First-principles data

The band of the bend of OH bonded to Si (the higher in wavenumber of 2 such; one mode per cell) at the reacting site before the step O-Ru(C5H5)* + H2O → O-Ru(OH)* + CpH (earlier: RuCp2 binds at O-H and loses Cp as CpH) on α-cristobalite SiO2(101) with 4.9 single silanols per nm² (1.6 nm² cell) was studied in rev-vdW-DF2 (remark: not checked against measurements), where its IR intensity per cell with the field normal to the surface equals 9.9 km/mol.